DFT results

rVV10 predicts that In8WSSe6 (space group P3m1, trigonal) (under 1.5 GPa pressure) has a volume of 28.2 Å³/atom.

DFT-PBEsol gives NaAlPb (space group P4/nmm, tetragonal) a volume of 26.0 Å³/atom.